{"formula": "Co2NiSi6", "sg": "C2/m", "case": "C2/m order", "xc": "MACE-MPA-0 (machine-learned potential)", "relative energy E_rel (reference: Immm ordering) [meV atom⁻¹]": 3.476}
{"formula": "rhombohedral GaInSc3N5", "sg": "#160", "xc": "HSE03", "calculated E_g (direct) [eV]": 2.742}
{"formula": "YFe3NiC", "sg": "P6/mmm", "xc": "PBE", "formation energy [eV per atom]": -0.1}
{"formula": "Ga3SbPAs", "sg": "P3m1", "xc": "PET-OMAD-S+D3(BJ) (machine-learned potential)", "formation energy [eV per atom]": -0.2}
{"formula": "tetragonal BST 50/50", "sg": "#123", "case": "shear strain of +2.25% between the [110] and [001] directions", "xc": "PBE", "average electron effective mass [m_0]": 0.60}
{"formula": "Ni4SiGe3", "sg": "Pmn21", "case": "+3% uniaxial strain along [001], other dimensions held", "xc": "LDA", "remark": "doubtful", "E_strained − E_unstrained [meV atom⁻¹]": 7.522}
{"formula": "orthorhombic Zr2SrBaO6", "sg": "#38", "case": "+2.4% uniaxial strain parallel to [001]", "xc": "HSE06", "calculated E_g (direct) [eV]": 5.084}
{"formula": "orthorhombic Ni2Sr3O5", "sg": "#71", "case": "biaxially strained by +2.4% in the (100) plane", "xc": "vdW-DF2", "magnetic moment per atom [μ_B/atom]": 0.2}
{"formula": "orthorhombic Zn5Ni5CaSr", "sg": "#35", "case": "-1.5% uniaxial strain parallel to [100]", "xc": "PBE", "maximum first-shell bond length around zinc [Å]": 2.627, "average transverse strain [%]": 0.395}
{"formula": "monoclinic Ni2CoIrSi4", "sg": "#6", "case": "biaxially strained by +1.5% in the (001) plane", "xc": "PBEsol", "DOS within ~0.2 eV of E_F [states/eV per atom]": 0.374, "E_strained − E_unstrained [meV atom⁻¹]": 5.473, "average in-plane normal stress (+ tensile, − compressive) [GPa]": 4.739}
{"formula": "LaLuO3", "sg": "P3m1", "case": "on the lattice of LaScO3", "xc": "LDA", "remark": "doubtful", "average electron effective mass [m_0]": 1.21}
{"formula": "CaCdHg6S8", "sg": "P-42m", "case": "at 4 GPa", "xc": "PBEsol", "average electron effective mass [m_0]": 0.06}
{"formula": "monoclinic GeTi2O6", "sg": "#5", "xc": "MACE-MPA-0 (machine-learned potential)", "softest optical mode frequency at q = 0 (negative if unstable) [cm-1]": 74.46}
{"formula": "trigonal CSi2", "sg": "#156", "xc": "PBEsol", "atomic volume [A^3/atom]": 13}
{"formula": "monoclinic NbTaN2", "sg": "#8", "xc": "r2SCAN", "atomic volume [A^3/atom]": 13}
{"formula": "YGa2Al2N5", "sg": "Cm", "xc": "PET-OMAD-S+D3(BJ) (machine-learned potential)", "bulk modulus B [GPa]": 207}
{"formula": "trigonal Ge3C", "sg": "#156", "case": "8 GPa", "xc": "PBEsol+D3+SOC", "DOS within ~0.2 eV of E_F [states/eV per atom]": 0.189}
{"formula": "tetragonal Co2SmGe2", "sg": "#139", "xc": "PBEsol", "atomic volume [A^3/atom]": 16}
{"formula": "tetragonal PdFe4", "sg": "#139", "xc": "PBEsol", "DOS within ~0.2 eV of E_F [states/eV per atom]": 0.971, "near-E_F spin polarization [%]": -63.24, "largest atomic spin magnetic moment [μ_B]": 2.879}
{"formula": "tetragonal Pd3Pt3Sb2", "sg": "#119", "xc": "MACE-MPA-0 (machine-learned potential)", "bulk modulus B [GPa]": 169}
{"formula": "tetragonal B2PN", "sg": "#115", "case": "biaxially strained by -2.4% in the (001) plane", "xc": "PBE+D3", "hole effective mass m_h* harmonically averaged over directions [m_0]": 0.251, "E_strained − E_unstrained [meV atom⁻¹]": 16.29, "average in-plane normal stress (+ tensile, − compressive) [GPa]": -13.06}
{"formula": "tetragonal PbGeP2", "sg": "#122", "xc": "LDA", "remark": "doubtful", "DOS within ~0.2 eV of E_F [states/eV per atom]": 0.050}
{"formula": "rhombohedral ZrAl2BaO6", "sg": "#155", "xc": "SevenNet-0 (machine-learned potential)", "remark": "without LO-TO splitting", "ω_max(Γ) [cm-1]": 755}
{"formula": "InGaNAs", "sg": "Pm", "xc": "MACE-MPA-0 (machine-learned potential)", "Hill shear modulus [GPa]": 27.77, "E_VRH [GPa]": 74.21, "Hill-averaged Poisson ratio": 0.336, "empirical Vickers hardness estimate [GPa]": 4.193, "longitudinal sound velocity v_l (polycrystalline) [km s⁻¹]": 4.391, "polycrystalline transverse sound velocity [km s⁻¹]": 2.182}